First-principles data

Calculations on orthorhombic Nb5Ru6Sb [#71] with DFT-r2SCAN yield a mean atomic volume of 15.8 Å3/atom.